Simulation summary

Formula  Space group  System  Functional  Remark  Result
Al (aluminum)  Fm-3m  iron diffusion via vacancies, substituting for Al, as a complex with a vacant Al site  PBEsol on r²SCAN geometries  the same calculation in r2SCAN missed its lab check on differences between solutes  activation energy of diffusion with equilibrium vacancies 2.05 eV; activation energy of diffusion at a fixed vacancy concentration 1.36 eV
hydrogen interfacial diffusion at the coincidence-lattice interface of Ir(111) against Ta-terminated WC-type TaN(0001)  -  coincidence-site match of 16:13 surface cells, θ = 13.9°, TaN strain 2.7%, 2.7%  RPBE  the same calculation in r2SCAN missed its lab check; an idealized interface  activation energy including any defect formation (along [-101]) 1.14 eV; activation energy including any defect formation (along [1-21]) 1.14 eV; activation energy in the easiest direction minus the bulk's 0.83 eV; activation energy in the easiest direction minus the bulk's, plus the segregation energy -0.33 eV